Computed values

amorphous GaZnO_x (Ga/Zn = 1/5), O atom (neighbours Zn at 1.96 Å (which has 4 O), Zn at 1.99 Å (3 O), Zn at 2.06 Å (4 O), Zn at 2.10 Å (5 O); 2.49 Å from the defect) at an O vacancy (charge 0; the missing O was bonded to 1 Ga and 2 Zn; nearest metals Zn at 1.6 Å, Zn at 1.6 Å, Ga at 1.6 Å, Zn at 3.2 Å and Zn at 3.4 Å) by LAK ΔSCF on r²SCAN geometries (remark: not checked against measurements; a learned potential made the glass) => core-level O 1s binding-energy shift (relative to its element's mean in the defect-free film) -0.43 eV
diffusion of the pair of substitutional As and a vacancy on Si sites along the (211) twin boundary in C11b WSi2 by r2SCAN meta-GGA (remark: not checked against measurements) => segregation energy from the same defect in bulk WSi2 (negative if bound) -0.76 eV
hydrogen-free a-SiOC containing 9 at.% carbon (Si$_{42}$C$_{10}$O$_{64}$ cell), reaction Si-C + HBr → Si-Br + H-C of one molecule with one Si-C bond, at one bond of length 1.97 Å chosen for a low saddle-point energy, nearest neighbours 2 O and 2 C for the attacked Si and 4 Si for the leaving C (at 84°, 104° and 129° relative to the bond) by r²SCAN+rVV10 (remark: barely checked against measurements; the glass is a bond-switching model; probably about 0.2 eV too low, to judge by coupled cluster on molecules) => transition-state energy (relative to the free gas and the empty glass) 1.09 eV, activation barrier (from the molecule's lowest state beside the bond) 1.36 eV
free-standing (0001) film of hexagonal La$_2$O$_3$, space group P-3m1, 4 cation layers thick, indexing cell 3.9 × 3.9 × 6.1 Å, surface cell 2×2, HCl coverage per face: 3 per 53 Å² by one-shot HSE06 on r²SCAN+rVV10 orbitals and geometries (remark: not checked against measurements; the film left that phase as it relaxed, and what it became depends on the search; the phase may yet survive in DFT; sensitive to the arrangement of H; the k-mesh can miss a band edge) => ionisation energy (face with the higher vacuum level) 7.51 eV, ionisation energy (face with the lower vacuum level) 7.42 eV, electron affinity (face with the higher vacuum level) 2.49 eV, electron affinity (face with the lower vacuum level) 2.39 eV, theoretical band gap (counting any surface states) 5.02 eV
bare, unpassivated NiSi(010) (space group No. 62, Pnma setting, b shortest), surface Ni atom (bonded to 5 Si, and to Cl and Nb of the adsorbate; 0.3 Å above the adsorbate-free surface's top heavy atom) beside reacted NbCl5 (split into Cl3Nb (on Ni and Si), Cl (on Si) and Cl (on Ni and Si)), surface coverage 0.89 nm⁻² by r²SCAN+rVV10 (remark: the thin slab distorts; the surface is metastable, as it has a lower form; other products may be lower) => shortest bond length Ni-Si 2.27 Å, longest bond length Ni-Si 2.62 Å, bond length Ni-Cl (to the adsorbate) 2.33 Å, bond length Ni-Nb (to the adsorbate) 2.71 Å
ferroelectric LiTaO3 [R3c], Ge on Li's site, with the pure elements as reservoirs by HSE06 hybrid DFT (remark: not checked against measurements) => formation energy with Fermi level in mid gap 0.85 eV
amorphous InGaO_x (In/Ga = 3/1), In atom (bonded to 5 O at 2.06 to 2.27 Å), quenched sample no. 6, free of defects by r²SCAN with semicore states (remark: such values missed their lab check, which had only other elements; a learned potential made the glass) => quadrupole coupling C_Q of ¹¹⁵In 400 MHz
Si-O bond breaking by F⁻(aq) in SiO$_2$ modeled as a SiF$_3$-OSi(OH)$_3$ cluster, 2 extra explicit H2O, [etchant] = 1 M, associative pathway by ωB97M-V/C-PCM//B3LYP-D4 (remark: this method missed its lab check; in ωB97M-V/SMD it lies below a neighboring minimum, so is no barrier from that side) => Gibbs energy of the fourth transition state relative to the separated reactants (Si-O breaks, 25 °C) -27.6 kJ/mol
gallium monoarsenide (GaAs), substitutional Mo impurity at the Ga site, ground-state configuration in each charge state by HSE06 hybrid DFT => change in formation energy at a hydrostatic volume change of -1.5% (charge -1, Fermi level at the valence band top) 15 meV, change in formation energy at -2% biaxial strain in the (001) plane in the most favourable orientation (charge -1, Fermi level at the valence band top) -66 meV, change in formation energy at -1% strain under uniaxial stress along [110] in the most favourable orientation (charge -1, Fermi level at the valence band top) -55 meV
CH$_3$OH on EtCp-precovered Mo(110) (2.3 EtCp/nm²), 1.75 nm² surface supercell by rev-vdW-DF2 => net Bader charge on the adsorbate -0.07 e, work function change on adsorption 0.03 eV, highest harmonic wavenumber of the adsorbate 3308 cm-1
(0001)-oriented wurtzite Al$_{0.67}$Sc$_{0.33}$N between short-circuited titanium-terminated TiN(111) electrodes, 8 cation planes thick, ordered alloy with zigzag chains of the rarer cation, rock-salt TiN strained to fit the film, abrupt single-domain model, polarized from bottom to top, with one N vacancy in the layer of cation plane 2 from the bottom, one per 55 Å², neutral cell by RPBE on r²SCAN+rVV10 geometries (remark: not checked against measurements; the electrode is strained by up to 5.6%) => vacancy formation energy (relative to N2 at 0 K, uncorrected) 3.81 eV
Cl-substituted a-InGaZnO$_4$ (initially bare, 6.0 O nm⁻² replaced, 2 Cl for each), removal of one surface atom as GaCl3(g), surface unit cell of 1.16 nm² by r²SCAN+rVV10 (remark: not checked against measurements; a rebuilt layer, which a real surface needn't reach; an upper bound; one patch of a glass that a learned potential made) => removal energy (at the easiest site found, with any ligands taken from the surface) 0.85 eV
PtSSe/ZrS$_2$ van der Waals bilayer in AbC AbC stacking, upper PtSSe layer with S facing ZrS$_2$, Se facing vacuum and Pt in between, site order bottom to top, uppercase = anion, coherently strained layers by optB86b-vdW (remark: not checked against measurements) => electrostatic potential step (vacuum above minus below) 612.4 mV, interlayer shear mode of rigid layers 23.4 cm-1, interlayer breathing mode of rigid layers 35.4 cm-1
bare Ru(0001), surface Ru atom (bonded to H and 9 Ru, and to Ru of the adsorbate; level with the adsorbate-free surface's top heavy atom) beside reacted Ru(EtCp)2 (rearranged), coverage 0.99 per nm² by RPBE ΔSCF on r²SCAN+rVV10 geometries (remark: its lab check passed, but had no case like this; other products may be lower) => core-level Ru 3d5/2 binding energy (from the Fermi level, calibrated to one measured line) 279.73 eV, core-level Ru 3d5/2 binding-energy shift (relative to the substrate's own line) -0.27 eV
polar o-Hf$_{0.5}$Zr$_{0.5}$O$_2$ with 6.25% of the cations replaced by Lu and 1.56% of the O sites left vacant as compensation, (001) epitaxial film, biaxial strain of -2%, alloy modelled by one Hf$_{15}$Zr$_{15}$Lu$_2$O$_{63}$ SQS, spatially uniform switching by oxygen transit through the metal planes, via Pbcm by DFT-LDA (remark: not checked against measurements) => switching barrier 133.8 meV per formula unit, energy of the reversed state relative to the start, with the dopants left in place 2.2 meV per formula unit, spontaneous polarization (half the charge switched along c) 66.7 μC/cm²
Mo/o-Hf$_{0.5}$Zr$_{0.5}$O$_2$/Mo stack in short circuit ((001)-oriented Pca2_1 film, (110)-oriented metal), 8 cation planes thick, ordered alloy, bcc Mo strained to fit the film, abrupt single-domain model, polarization counted from cubic fluorite, with Al in place of the metal of the electrode's first plane at its top interface, polarized toward the top interface, at the interface that the polarization points toward by r²SCAN+rVV10 (remark: not checked against measurements) => areal density of contacts from the film's O to the electrode's Al 7.6 per nm², shortest length of contacts from the film's O to the electrode's Al 1.77 Å, mean length of contacts from the film's O to the electrode's Al 1.81 Å, areal density of contacts from the film's Hf to the electrode's Al 12.6 per nm², shortest length of contacts from the film's Hf to the electrode's Al 2.80 Å, mean length of contacts from the film's Hf to the electrode's Al 3.20 Å
monoclinic zirconium oxide, complex formed by a substitutional C impurity at the O site and a substitutional Al impurity at the Zr site, charge +1, on the O site with 3 Zr at 2.05 to 2.16 Å, atom: C with 2 O at 1.44 to 1.49 Å, 1 Al at 1.92 Å and 1 Zr at 2.39 Å, part of the defect by HSE06 ΔSCF on r²SCAN geometries (remark: such values missed their lab check) => core-level C 1s binding-energy shift (relative to interstitial C at charge +4) -7.73 eV
Ge dangling bond backed by Si_2Ge, with added F, in the interface region of SiO$_2$ on a strain-relaxed Si$_{0.5}$Ge$_{0.5}$(001) substrate, 0.9 angstroms inside the Si$_{0.5}$Ge$_{0.5}$ from interface 1 by HSE06 hybrid DFT (remark: one site in one model; the site was built around H, so may be tight; a lower structure may be missing; the passivant doesn't stay bonded at the defect; the defect moves or rebonds away from this site; not checked against measurements) => binding energy (positive if bound) relative to a free F atom (charge -1 before and after) 3.60 eV
4H-carborundum, complex formed by a substitutional P impurity at the Si site and a C antisite on the Si site, polytype 4H, defect charge -1, local symmetry C1 by r2SCAN meta-GGA (remark: further local modes may be missing) => bond length P-C (the shortest at the defect) 1.705 Å, mean distance from C to 3 C neighbours (for the defect's C) 1.609 Å, net spin moment 0 μB
monoclinic hafnium dioxide [P2$_1$/c], complex formed by a substitutional La impurity at the Hf site and a substitutional C impurity at the O site, at the O site with 3 Hf neighbors (average distance 2.08 Å), spin moment 2 μB in the +1 charge state and 1 μB in the 0 charge state, with the 0 charge state in a metastable structure by HISS (remark: it has rearranged away from the named sites; one charge is never the lowest (negative U); the host also self-traps holes; such values missed their lab check) => vertical emission energy if radiative (hole capture at charge 0) 2.36 eV, vertical photoionization energy (hole release from charge +1) 4.88 eV
an O vacancy with added F near the interface of Al2O3 on In-terminated InP(001), 0.1 Å into the amorphous Al2O3 from interface 1, the upper cation-terminated (001) face of InP against Al2O3 by HISS (remark: one site in one model; includes a wider rearrangement of the stack; not checked against measurements) => binding energy (positive if bound) relative to a free F atom (charge +1 before and after) 7.15 eV, binding energy (positive if bound) relative to a free F atom (charge 0 before and after) 5.55 eV, binding energy (positive if bound) relative to a free F atom (charge -1 before and after) 5.46 eV, binding energy (positive if bound) relative to a free F atom (Fermi level at mid-gap of InP) 6.70 eV, binding energy (positive if bound) relative to a free F atom (Fermi level at the CBM of InP) 5.84 eV
gas-phase dissociative ionization e⁻ + CoCp(CO)(CNMe) → Co(CO)(CNMe) + Cp⁺ + 2 e⁻, CNMe: methyl isocyanide by ωB97M-V//ωB97X-D3(BJ) (remark: not checked against measurements) => thermochemical threshold energy at 0 K 11.47 eV
monoclinic HfO2(001) on amorphous SiO2, interstitial H (charge +1; 5.6 Å into the monoclinic HfO2 from the interface; nearest its centre are H at 0.0 Å, O at 1.0 Å and O at 2.1 Å) in a stack by PBEsol on HSE06 geometries (remark: atoms' shifts narrowly missed their lab check; one small model of the interface) => initial-state O 1s binding-energy shift caused by the defect (one atom 2.6 Å from the defect's centre) 0.21 eV, initial-state Hf 4f binding-energy shift caused by the defect (one atom 2.7 Å from the defect's centre, the lower in value of 2 sorts there) 0.15 eV, initial-state Hf 4f binding-energy shift caused by the defect (one atom 2.7 Å from the defect's centre, the higher in value of 2 sorts there) 0.37 eV, initial-state O 1s binding-energy shift caused by the defect (one atom 2.8 Å from the defect's centre) 0.19 eV, initial-state O 1s binding-energy shift caused by the defect (one atom 3.0 Å from the defect's centre) 0.20 eV, initial-state O 1s binding-energy shift caused by the defect (one atom 3.1 Å from the defect's centre, the lower in value of 2 sorts there) 0.20 eV
elemental silicon (Si), B in an interstitial position, -1 charge state, excluding phonon scattering by free carriers by HSE06 (partly with r²SCAN force constants) + T-matrix and Boltzmann transport (remark: the same calculation in r2SCAN missed its lab check on dopants that give free carriers; rough, as it's largely extrapolated to long waves; rough, as its electronic state depends on the k-points) => lattice thermal conductivity at 300 K (1e21 defects/cm³) 28.6 W/(m K)
zinc-blende SiGe [F$\bar{4}$3m], complex formed by O in an interstitial position and F in an interstitial position, an ordered alloy, charge 0, spin 1/2, about Cs symmetry, nucleus: Si with 4 Ge at 2.39 to 2.43 Å and 1 F at 2.70 Å, 6.13 Å from the atom with the most spin, mean of 2 alike by r²SCAN on HSE06 geometries (remark: this charge is never the stable one; sensitive to the k-mesh; the isotropic part lacks core polarization) => isotropic ²⁹Si hyperfine coupling a -10.9 MHz, axial ²⁹Si hyperfine coupling b (A∥ = a + 2b) -3.13 MHz
amorphous-phase Si$_2$N$_2$O, reaction Si-N + HCl → Si-Cl + H-N of one molecule with one Si-N bond, at one 1.76 Å bond picked as typical, with the attacked Si bonded to 1 O and 3 N, and the leaving N to 3 Si at angles of 134° and 139° to the bond, before the molecule comes by r²SCAN+rVV10 (remark: a learned potential made the glass) => Bader charge of the attacked Si 3.11 e, Bader charge of the leaving N -2.26 e
cubic boron monoarsenide [F$\bar{4}$3m], substitutional Fe impurity at the B site, μ$_{tot}$(q = 0) = 5 μB, μ$_{tot}$(q = -1) = 4 μB by HISS (remark: the spin is unsure; this method missed its lab check) => transition level above valence band (0/-1) 0.53 eV, transition level below conduction band (0/-1) 1.62 eV
Sc–O bond cleavage by H$_3$PO$_4$ in the scandium silicate cluster model Sc(OH)$_2$(H$_2$O)-OSi(OH)$_3$ in aqueous solution, 1 M etchant, 3 more waters treated explicitly, bond from the metal to the incoming group forms first by B3LYP-D4/C-PCM (remark: this method missed its lab check; the metal has fewer neighbors than in many solids, so may react far more easily than its film; the metal may hold too few waters; ωB97M-V's barriers on metals are below measured ones; forms with a further bridge, which can be much lower, were left out) => Gibbs energy rise at 25 °C (between the two points that set ωB97M-V's barrier) 54.3 kJ/mol
alpha-quartz silicon(IV) oxide [P3$_2$21], complex formed by a substitutional Mg impurity at the Si site and a substitutional Ga impurity at the Si site, charge 0, spin 1/2, about C1 symmetry, nucleus: O with 1 O at 1.33 Å and 1 Mg at 2.13 Å, part of the defect and with the most spin by HSE06 hybrid DFT => net p spin on the atom (in its PAW sphere) 0.550 electrons
Al substituting for Si at the coincidence interface of tetragonal WSi2(110) with Si-terminated 3C-SiC(111), substituting on the most compressed Si site, one solute atom per 0.71 nm², matched at 4:9 surface cells, rotated by 0.2°, SiC strained by -1.7% and -2.5% by r2SCAN meta-GGA (remark: not checked against measurements; an idealized interface, with no sites tried inside the SiC) => segregation energy from a substitutional site in bulk WSi2 (negative if bound) 0.66 eV
1T-hafnium(IV) sulfide, substitutional Ti impurity at the Hf site, atoms exchanged with reservoirs of the pure elements by HSE06 hybrid DFT (remark: a hybrid suits this metal reservoir poorly; not checked against measurements) => formation energy with Fermi level in mid gap 0.97 eV, most stable charge with Fermi level in mid gap 0.00 e, formation energy with Fermi level at valence band top (charge 0) 0.97 eV, formation energy with Fermi level at valence band top (charge -1) 2.36 eV
RuSi [Pm-3m], dissolved Ag, rich limits set by the pure elements or spontaneous vacancies, ignoring other compounds by PBEsol on r²SCAN geometries (remark: not checked against measurements; this route is in doubt) => equilibrium activation energy of diffusion as an interstitial, from its most stable site (Ru-rich) 8.14 eV, equilibrium activation energy of diffusion as an interstitial, from its most stable site (Si-rich) 7.33 eV